First-principles data

PET-OMAD-S+D3(BJ) (machine-learned potential) gives TiSOCl₆ (#2) (-2% biaxial strain in the (001) plane) a volume per atom of 22.1 Å³/atom.
PBEsol predicts that 33R-SiC (R3m) (+2.4% biaxial strain in the (10-10) plane) has a CBM effective mass of 0.49 mₑ. In the lab, unstrained SiC (alpha, wurtzite, P63mc) shows an electron mass of 0.6 m_e (300 K).
PET-OMat-S (machine-learned potential) predicts that Ru₃Co₂Al₅ (#166) has a heat of formation of -0.63 eV/atom.
revTPSS predicts that BaCaScNbO₆ (#146) (on the lattice of BaSrScNbO6) (remark: doubtful) has a hole effective mass (harmonic mean over directions) of 3.192 mₑ.